First-principles data

rutile TiO2 in P42/mnm, Ru on Ti's site
functional: r²SCAN
remark: the spin is unsure
unpaired electron number in the q = +4 state: 0.0
unpaired electron number in the q = +3 state: 1
unpaired electron number in the q = +2 state: 2
unpaired electron number in the q = +1 state: 3
unpaired electron number in the q = 0 state: 2
unpaired electron number in the q = -1 state: 1

gaseous CHBrI, name: bromoiodomethyl radical
functional: ωB97M-V//ωB97X-D3(BJ)
C 2p contribution to the hole orbital after ionisation without geometry relaxation: 57 %
I 5p contribution to the hole orbital after ionisation without geometry relaxation: 22 %
Br 4p contribution to the hole orbital after ionisation without geometry relaxation: 18 %
rms radius of the hole orbital for vertical ionization: 1.8 Å

SrTiO3 with the perovskite structure, (001) film at +2% biaxial strain, space group Ima2, pseudocubic axes a ≤ b
functional: PBEsol
remark: the same calculation in PBEsol on the r2SCAN+rVV10 structure missed its lab check
high-frequency dielectric constant along a: 5.65
high-frequency relative permittivity ε_∞ in the b direction: 5.65
ε_∞ (E ∥ c): 6.05

clean W(110) surface, surface W atom (bonded to 10 W, and to N and F of the adsorbate; 0.1 Å above the adsorbate-free surface's top heavy atom; one of 2 alike) beside reacted NF3 (split into N (on W) and 3 × F (on W)), at a coverage of 0.88/nm²
functional: RPBE ΔSCF on r2SCAN+rVV10 geometries
remark: its lab check passed, but had no case like this; other products may be lower
W 4f7/2 core-electron binding energy (CEBE) from E_F on a scale anchored to one measured line: 31.49 eV
ΔBE(W 4f7/2) vs. the substrate peak: 0.10 eV

a-SiO2 with a surface OH coverage of 4.1 per nm², reaction OH* + BuSH → SBu* + H2O (BuSH = butanethiol), in-plane cell area 1.45 nm², pressure of the gas 10 Pa
functional: transition-state theory on ωB97M-V//r2SCAN+rVV10
remark: r2SCAN+rVV10 missed its lab check on sticking probabilities; one patch of a glass that a learned potential made; the slab has a lower form
log10 of net reaction events per site per second at 150 °C, disregarding competing reactions: -11.0
log10 of net reaction events per site per second at 250 °C, disregarding competing reactions: -9.1
log10 of net reaction events per site per second at 350 °C, disregarding competing reactions: -7.9
log10 of net reaction events per site per second at 450 °C, disregarding competing reactions: -6.9

bare TiN(100), Mo atom (bonded to 6 F, and to N of the surface) of intact adsorbed MoF6, coverage 0.86 per nm²
functional: RPBE ΔSCF on r2SCAN+rVV10 geometries
remark: not checked against measurements; less sure for a transition metal in a compound
Mo 3d5/2 BE shift from Mo with 6 bonded F neighbors in MoF6 vapor (WF of the adsorbate-free surface added): -10.25 eV

the reaction CH3C(C)C(C)CH3* + O* → CH3C(C)C(C)CH2* + OH* on Ru(10-11)
functional: rev-vdW-DF2
C–H distance in the transition state, breaking bond: 1.56 Å
H-O separation at the saddle point for the nascent bond: 1.11 Å
modulus of the imaginary harmonic frequency of the transition structure on a rigid slab: 624 cm-1
transition-state net Bader charge of the adsorbate: -1.71 e
ΔE_ZPE‡ for the forward reaction: -0.13 eV

clean Mo(110) surface, reaction Mo(C6H6)2 → C12H11Mo* + H* (by C-H scission) at a full inhibitor layer of butanethiol (bound by BuSH → C4H9S* + ½ H2; 5.9 per nm²), cell footprint 1.54 nm²
functional: rev-vdW-DF2//r2SCAN+rVV10
remark: not checked against measurements; from a constrained structure, not a true saddle; the inhibitors move aside, over an unknown barrier
energy barrier with respect to the adsorbed state: 6.96 eV

a-InGaZnO4 obtained at a quenching rate of 270 K ps⁻¹, O atom (bonded to 4 In; to 3 In without the defect; 3.70 Å from the defect) at an O vacancy holding one H (charge -1; as H on metal; the missing O was bonded to 1 In, 1 Ga and 2 Zn; nearest metals Zn at 1.8 Å, In at 2.0 Å, Ga at 2.2 Å, Zn at 2.3 Å and In at 3.4 Å)
functional: r²SCAN
remark: not checked against measurements; a learned potential made the glass; it may ionize in a larger cell; metals trap two of the electrons, and in HSE06 such forms are almost never as stable as charge +1; includes a lasting rearrangement of the glass; without the cell's charged background, about 0.2 eV higher per unit of positive charge; with the core hole its sign may differ
initial-state O 1s core-level binding energy shift relative to the O average in the defect-free film: -0.17 eV
ΔE_B(O 1s, initial state) with respect to the same site in the defect-free cell: -0.06 eV

HfGe2 in Cmcm, No. 63, at the r2SCAN equilibrium geometry, lattice constants ordered c < a < b
functional: r2SCAN with spin–orbit coupling
ballistic conductance per unit area across the (001) plane: 0.387 ×10¹⁵ S/m²
ballistic conductance per unit area across the (100) plane: 0.357 ×10¹⁵ S/m²
ballistic conductance per unit area across the (010) plane: 0.191 ×10¹⁵ S/m²
ballistic conductance per unit area across the (110) plane: 0.351 ×10¹⁵ S/m²
ballistic conductance per unit area across the (101) plane: 0.361 ×10¹⁵ S/m²
ballistic conductance per unit area across the (011) plane: 0.380 ×10¹⁵ S/m²

an extra Al atom in amorphous Si2N2O, charge +3, Fermi level at mid-gap, mean over cells' lowest sites
functional: HSE06 on r2SCAN geometries
remark: not checked against measurements; a learned potential made the glass; the guest binds to a flaw of the glass in some cells
incorporation energy relative to an isolated Al atom: -1.21 eV

reaction SiO* → O* + Si* on Mo/Si-terminated tetragonal MoSi2(110)
functional: RPBE//rev-vdW-DF2
E_a from the adsorbed reactant: 0.25 eV
transition-state energy relative to the gas-phase reactant: -1.47 eV

Cl-decorated O vacancy near the interface of amorphous HfO2 on amorphous InGa3Zn2O8, within non-crystalline HfO2, 0.2 Å from interface no. 1
functional: HSE06
remark: one site in one model; shallow levels aren't counted
thermodynamically stable charge state for all Fermi levels in the gap of amorphous InGa3Zn2O8: 1 e

aqueous-phase Ge–H bond breaking by F⁻ attack on a Ge(GeH3)3–H cluster representing germanium, 3 additional explicit water molecules, 1 M etchant, direct pathway without adduct formation
functional: ωB97M-V/C-PCM//B3LYP-D4
remark: this method missed its lab check
Gibbs free energy of association of the separated reactants into the reactant complex at 25 °C: 46.2 kJ mol⁻¹
free energy barrier measured from the isolated reactants at 25 °C for forming Ge–F and breaking Ge–H with H transfer: 177.0 kJ mol⁻¹
Gibbs free energy of the product complex relative to the separated reactants at 25 °C: 62.4 kJ mol⁻¹

reaction Rh(EtCp)* → Rh(cyclo[C(CHCH3)CHCHCHCH])* + H* on Rh(111) precovered with 3.0 I per nm², 1.01 nm² of surface per periodic cell
functional: harmonic transition-state theory on optB88-vdW//rev-vdW-DF2
remark: the same calculation in rev-vdW-DF2 missed its lab check on clean surfaces' barriers
log10 k_f(200 °C) in s⁻¹: 3.7
log10 k_f(300 °C) in s⁻¹: 5.2
log10 k_f(400 °C) in s⁻¹: 6.4
300 °C reverse rate constant per site at unit coverages, log10(k/s⁻¹): 4.5

unsupported (111) nanosheet comprising 2 cationic layers of orthorhombic Pca21-HfO2, polarization along c, 1 F⁻ adsorbed on the positive surface and 1 O replaced by F on the negative surface per 45 Å² cell
functional: r2SCAN+rVV10
remark: not checked against measurements
effective coordination number in cation layer 1, counted from the positively polarized surface: 5.7
effective coordination number in cation layer 2, counted from the positively polarized surface: 5.8

B1 MgO with 4 substitutional Be on the Mg sublattice per 16-formula-unit supercell, single quasirandom supercell, lattice fixed at its zero-stress parameters, P1 symmetry, a ≤ b ≤ c in pseudocubic notation, single-domain state at 0 K
functional: LDA
remark: the same calculation in r2SCAN+rVV10 missed its lab check; r2SCAN+rVV10 misses the rise in permittivity seen in real (Be,Mg)O films
smallest principal static dielectric constant ε_s,min: 8.73
second-largest eigenvalue of the total (electronic + ionic) dielectric tensor: 9.04
largest principal zero-frequency dielectric constant: 11.6

P42/mnm phase of SnO2 containing 1.1×10²¹ selenium atoms per cm³ in place of 2.08% of its oxygen atoms, periodic array of neutral dopants, at the undoped r2SCAN lattice, site symmetry m, no spin-orbit coupling
functional: LAK on r2SCAN geometries
remark: not checked against measurements; another form is close in energy, and other methods may prefer it
conduction band velocity renormalization v/v_undoped at the nominal Fermi level for one electron per dopant (corrected for Brillouin-zone folding): 1
spectral weight of the unfolded conduction band at the level corresponding to one electron per dopant: 94 %
Se-projected weight of the conduction band at the E_F expected for one electron per dopant: 1.8 %
CB weight on replaced host atom (undoped, at E_F for n = N_dopant): 0.9 %

bare Cu(111), reaction [C2H5O]* + Hf(OtBu)4 → OtBu* + [C2H5O]Hf(OtBu)3 (Hf(OtBu)4 = tetrakis(tert-butoxo)hafnium) at a full inhibitor layer of ethanol (bound by EtOH → C2H5O* + ½ H2; 4.7 per nm²), less one molecule per cell,, 1.48 nm² cell, gas at 10 Pa
functional: transition-state theory on r2SCAN+rVV10
remark: not checked against measurements; from a constrained structure, not a true saddle; with estimated vibrations
Arrhenius parameter E_a for the rate constant from the adsorbed state at 250 °C: 1.25 eV
base-10 logarithm of the Arrhenius A factor for reaction from the adsorbed precursor state in s⁻¹ at 250 °C: 12.7
decadic logarithm of the rate coefficient in s⁻¹ for reaction out of the adsorbed state at 250 °C: 0.6
log10(k_rev/s⁻¹) at 250 °C: -0.9
log10 γ (γ = reaction probability per collision) at 250 °C: -11.9

the gas-phase dissociative electron attachment e⁻ + AlCl3(OH2) → AlCl2(OH2)⁻ (as loosely held pieces) + Cl
functional: B2GP-PLYP-D3(BJ)//ωB97X-D3(BJ)
remark: not checked against measurements
thermodynamic threshold (T = 0 K): 3.31 eV

oxygen vacancy in amorphous mixed In–Zn oxide, metal ratio In:Zn = 1:5, independent structural model 6 with 150 atoms
functional: DD-PBE0 + transition-state theory with r2SCAN prefactors
remark: a learned potential made the glass; not checked against measurements
activation energy of the defect diffusion coefficient, charge +2, 100–400 °C: 1.03 eV
log10 of the diffusion pre-exponential factor D_0 in cm²/s, charge state +2, 100 to 400 °C: -2.3

near-interface Si dangling bond with three Si back-bonds at Si2N2O/Si(001), 1.0 Å into the Si from interface 2, total charge 0, reaction: Si• + H2 → Si-H + H
functional: r2SCAN + harmonic transition-state theory
remark: one path at one site in one model; the released atom ends up bonded, not free; an end point may not be fully relaxed; the path dips below its end; only H's modes are counted; no tunnelling; the same calculation in HSE06 missed its lab check
deuterium kinetic isotope effect (k_H/k_D) for the backward reaction at 125 °C: 2.6
deuterium kinetic isotope effect (k_H/k_D) for the backward reaction at 400 °C: 1.8

amorphous InGaO_x (In/Ga = 2/1), O atom (bonded to 2 In and 1 Ga; 2.83 Å from the defect) at an O vacancy (charge +2; the missing O was bonded to 3 In and 1 Ga; nearest metals Ga at 2.1 Å, In at 2.4 Å, In at 2.6 Å, Ga at 3.2 Å and In at 3.3 Å)
functional: r²SCAN
remark: such values missed their lab check; a learned potential made the glass
oxygen-17 quadrupolar coupling C_Q: 4.33 MHz
η_Q: 0.59

electron-impact dissociative attachment of AlH(SiH3) gas forming Al(SiH3) and H⁻
functional: PBE0-D3(BJ)//ωB97X-D3(BJ)
remark: not checked against measurements
thermodynamic threshold (T = 0 K): 1.62 eV

*SiCl2F2 → *SiCl2F + *F on the Ni/Si-terminated NiSi(111) facet
functional: harmonic transition-state theory on r2SCAN+rVV10//rev-vdW-DF2
remark: the same calculation in rev-vdW-DF2 missed its lab check on barriers; the saddle is mainly another motion than the bond's breaking
log10 k_f(200 °C) in s⁻¹: 3.4
log10 k_f(300 °C) in s⁻¹: 4.9
log10 k_f(400 °C) in s⁻¹: 5.9
300 °C reverse rate constant per site at unit coverages, log10(k/s⁻¹): -6.4
log₁₀ of the surface reaction probability per collision from the gas phase at 300 °C: -8.3

Al(N(CH3)2)(CH3)2 on the Al/Sc-terminated Al3Sc(111) surface
functional: rev-vdW-DF2
zero-point energy change on adsorption (ΔZPE): 0.04 eV
net QTAIM charge on the adsorbate: -0.43 e
ΔΦ upon adsorption (1 adsorbate per 1.16 nm²): -0.47 eV
ω_max of the adsorbate (harmonic): 3001 cm-1

reaction of HCl with SiF(NH2)2(NHSiH3) in water to give SiH3(NH2) and SiFCl(NH2)2, non-ionized species at 1 mol·L⁻¹ in pure water, solvent not modeled explicitly
functional: ωB97M-V/C-PCM//B3LYP-D4
remark: checked against only a few measurements
reaction Gibbs energy Δ_rG at 25 °C: -30.9 kJ mol⁻¹

Ir(111)-(2×2) with 0.25 ML of O in fcc sites, C atom (bonded to H, 2 C and Ru, and to Ir of the surface) of intact adsorbed RuCp2, at a coverage of 0.98/nm²
functional: r2SCAN+rVV10
remark: partly dissociated, with a bond stretched by over 18%
r(C-H): 1.29 Å
d_C-C: 1.47 Å
r(C-Ru): 2.19 Å
carbon–iridium bond distance to the surface: 2.10 Å
height h above the top non-H atom of the adsorbate-free slab: 1.0 Å

the reaction Rh(CH2CHCH2)(CO)2(g) + AlI3(g) + 1/2 H2(g) → RhAl(s) + CH3CHCH2(g) + 2 CO(g) + 3/2 I2(g)
functional: rev-vdW-DF2
remark: this method missed its lab check, putting depositions too far uphill
electronic reaction energy ΔE_r: 1.26 eV
reaction free energy at 200 °C with each gas at 1 bar: 0.01 eV
reaction free energy at 300 °C with each gas at 1 bar: -0.24 eV
reaction free energy at 400 °C with each gas at 1 bar: -0.49 eV

H2 on the Al-terminated (110) surface of Al3Ti
functional: rev-vdW-DF2
remark: this method missed its lab check on binding energies
harmonic-oscillator adsorption free energy at 10 Pa, 200 °C: 0.61 eV
harmonic-oscillator adsorption free energy at 10 Pa, 300 °C: 0.74 eV
harmonic-oscillator adsorption free energy at 10 Pa, 400 °C: 0.86 eV

the reaction Mo((CH3)3CNH)N* → Mo((CH3)3CN)N* + H* on Mo/N-terminated β-Mo2N(001)
functional: rev-vdW-DF2
remark: this method missed its lab check
E_a from the adsorbed reactant: 1.03 eV

the gas-phase reaction AsH2Ph → AsH + C6H6
functional: transition-state theory on PBE0-D3(BJ)
remark: not checked against measurements; the products need a change of spin
log10 of the HPL rate constant k∞ in s⁻¹ at 200 °C: -7.2
log10 of the HPL rate constant k∞ in s⁻¹ at 300 °C: -3.6
log10 of the HPL rate constant k∞ in s⁻¹ at 400 °C: -1.0